First-principles data

reaction Mo(CH2CHCH2)Cp(CO)2* → Mo(CH2CCH2)Cp(CO)2* + H* on Mo(321) precovered with 10.8 H per nm², simulation cell of 1.67 nm² in the surface plane | rev-vdW-DF2 (remark: this method missed its lab check on clean surfaces' barriers; the barrier may be too low, as DFT didn't follow the whole path) | Ea,app (from the gas-phase reactant) -2.86 eV
gas-phase ligand exchange between AlH2(C2H5) and BH3 to form AlH3 and BH2CH2CH3 | r2SCAN-D4//ωB97X-D3(BJ) (remark: not checked against measurements) | enthalpy of reaction at 298 K -22.6 kJ/mol
N2H4(ads) → 2 NH2(ads) on Ru(0001) with 5.9 preadsorbed Cl atoms per nm², simulation cell of 1.02 nm² in the surface plane | rev-vdW-DF2 (remark: this method missed its lab check on clean surfaces' barriers; any barrier to entering the layer is left out) | Ea,app (from the gas-phase reactant) -1.33 eV
amorphous In-Ga-Zn oxide (In:Ga:Zn = 1:4:1), Ga atom (bonded to 4 O; 3.55 Å from the defect) at an O vacancy (charge 0; the missing O was bonded to 1 In and 2 Ga; nearest metals Ga at 1.3 Å, In at 1.9 Å, Ga at 2.0 Å, Zn at 3.3 Å and Ga at 3.4 Å) | DFT-r2SCAN (remark: such values missed their lab check; a learned potential made the glass) | C_Q (e²qQ/h) of ⁷¹Ga -16.8 MHz | EFG tensor asymmetry 0.36
alpha-Al2O3 [R-3c], substitutional osmium impurity at the aluminum site, charge -2, spin 1/2, about C1 symmetry, nucleus: O with 4 Al at 1.84 to 2.05 Å, 4.78 Å from the atom with the most spin | DFT-HSE06 (remark: this charge is never the stable one) | l = 1 component of the spin population in the atom's PAW sphere 0.005 electrons
beta-Ga2O3 [C2/m], Mo on Ga's site, charge +2, spin 1/2, on the Ga site with 6 O at a mean 2.00 Å, about Cs symmetry, nucleus: O with 3 Ga at 1.91 to 2.11 Å and 1 Mo at 2.09 Å, 2.09 Å from the atom with the most spin, mean of 2 alike | DD-PBE0 on HSE06 geometries | isotropic hyperfine interaction with the oxygen-17 nucleus -0.08 MHz | uniaxial hyperfine constant b of the oxygen-17 nucleus (A∥ = a + 2b) -3.45 MHz | ¹⁷O quadrupolar coupling constant CQ -2.20 MHz | spin density integrated over the atom's Voronoi cell 0.029 electrons
reaction Ir(EtCp)(cod)* → Ir(cyclo[CCH2CH2CHCHCH2CH2CH])(EtCp)* + H* on Ir(211) precovered with 5.5 H per nm², 1.82 nm² cell, cod: 1,5-cyclooctadiene | rev-vdW-DF2 (remark: this method missed its lab check on clean surfaces' barriers; the barrier may be far too high, as the path may not begin at the reactant's lowest pose; any barrier to entering the layer is left out) | Ea,app (from the gas-phase reactant) -2.29 eV
amorphous In-Zn oxide (In:Zn = 2:1), 14 O atoms (those within 4 Å of the defect) at an O vacancy (charge +2; the missing O was bonded to 2 In and 1 Zn; nearest metals In at 2.4 Å, Zn at 2.6 Å, In at 2.8 Å, In at 3.0 Å and In at 3.1 Å) | DFT-r2SCAN (remark: not checked against measurements; a learned potential made the glass; without the cell's charged background, about 0.2 eV higher per unit of positive charge) | site-averaged initial-state O 1s CLBE shift relative to the same sites without the defect 0.09 eV
amorphous ternary oxide containing indium and zinc in a mole ratio of 1 to 2, In atom (bonded to 4 O and 1 H; to 5 O without the defect; 1.96 Å from the defect) at an O vacancy holding one H (charge +1; as H on metal; the missing O was bonded to 2 In and 2 Zn; nearest metals Zn at 1.9 Å, In at 2.3 Å, Zn at 2.6 Å, In at 2.7 Å and Zn at 3.1 Å) | DFT-r2SCAN (remark: not checked against measurements; a learned potential made the glass; without the cell's charged background, about 0.2 eV higher per unit of positive charge; with the core hole its sign may differ) | ΔEB(In 1s, initial state) with respect to the pristine-film In average 0.35 eV | initial-state chemical shift of the In 1s XPS binding energy from the same atom's defect-free value 0.47 eV
alpha-quartz SiO2 [P3221], zirconium–zirconium defect pair (Zr_Si–Zr_Si), charge -1, spin 1/2, about C1 symmetry, nucleus: Zr with 4 O at 1.97 to 1.99 Å, part of the defect and with the most spin | DFT-HSE06 (remark: not checked against measurements; a lower, rearranged state exists) | quadrupole interaction constant eQV_zz/h for zirconium-91 56.4 MHz | asymmetry parameter of the electric-field-gradient (EFG) tensor 0.79
gas-phase protolysis Rh(CH2CHCH2)3 + CH3C(O)OH → Rh(CH2CHCH2)2(CH3C(O)O) + CH3CHCH2 | ωB97X-D3(BJ) | entropy of the singlet transition state relative to the separated reactants at 298 K and 1 bar -176.5 J/(mol K) | ΔZPE‡ (singlet, relative to separated reactants) -8.7 kJ/mol
clean InN(000-1)-(2×2) with In adatoms, reaction N2H4(g) → N2H3* + H* (dissociative adsorption; N2H3 goes to the In adatom and H to the N rest atom) at an adatom and the nearest rest atom (bare In and bare N), 1.30 nm² slab cell | transition-state theory on r2SCAN+rVV10 (remark: this method missed its lab check on barriers) | log₁₀ of the first-order rate constant for reaction from the adsorbed state, in s⁻¹, at 400 °C 11.6 | log₁₀ of the first-order rate constant for reaction from the adsorbed state, in s⁻¹, at 550 °C 11.8 | log₁₀ of the first-order rate constant for reaction from the adsorbed state, in s⁻¹, at 700 °C 12.0
cleavage of the Si–O bond by H3PO4 in water for the SiF3-OSiH3 cluster model of SiO2, with 2 extra explicit water molecules and 1 M etchant, via an associative route | PBE0-D3(BJ)/SMD//B3LYP-D4 (remark: this method missed its lab check) | ΔG(separated reactants → reactant complex) at 25 °C 26.1 kJ/mol | free energy of intermediate 1 (adduct) at 25 °C with respect to the separated reactants 12.6 kJ/mol | Gibbs free energy of TS2 (Si–O bond formation) relative to the separated reactants at 25 °C 47.8 kJ/mol | Gibbs free energy of the second intermediate (adduct) relative to the separated reactants at 25 °C 28.0 kJ/mol | Gibbs energy ΔG at 25 °C of the third intermediate (an adduct) referenced to infinitely separated reactants 29.3 kJ/mol | free energy of the H-transfer transition state TS4 relative to the isolated reactants at 25 °C 45.3 kJ/mol
anatase TiO2 [I41/amd], nitrogen–aluminum defect pair (N_O–Al_Ti), charge +1, spin 1/2, about Cs symmetry, nucleus: O with 1 N at 1.33 Å and 2 Ti at 2.02 to 2.16 Å, 1.33 Å from the atom with the most spin | DD-PBE0 on HSE06 geometries | isotropic hyperfine interaction with the oxygen-17 nucleus -25.8 MHz | uniaxial hyperfine constant b of the oxygen-17 nucleus (A∥ = a + 2b) -52.8 MHz | ¹⁷O quadrupolar coupling constant CQ -9.63 MHz | spin density integrated over the atom's Voronoi cell 0.296 electrons
Si_Al point defect close to the interface of amorphous Al2O3 on amorphous SiO2, z = 4.9 Å into a-Al2O3 (z = 0 at interface 2), bonding neighbors: 5 O | TASK (remark: one site in one model; one charge is only metastable; the glass itself may hold the carrier; includes a wider rearrangement of the stack; the same calculation in HSE06 missed its lab check) | (+2/+1) charge transition level above the a-Al2O3 VBM -0.98 eV
NaCl [Fm-3m], in tension along [100], other stresses relaxed | DFT-r2SCAN (remark: past the first instability in r2SCAN) | lateral strain ε_lat normal to the plane containing the load axis and [010] at 14.4% longitudinal tensile strain -1.7 % | lateral strain ε_lat normal to the plane containing the load axis and [010] at 15% longitudinal tensile strain -1.7 % | lateral strain ε_lat normal to the plane containing the load axis and [010] at 15.6% longitudinal tensile strain -1.8 % | lateral strain ε_lat normal to the plane containing the load axis and [010] at 16.2% longitudinal tensile strain -1.8 % | lateral strain ε_lat normal to the plane containing the load axis and [010] at 17.5% longitudinal tensile strain -2.0 % | lateral strain ε_lat normal to the plane containing the load axis and [010] at 20% longitudinal tensile strain -2.1 %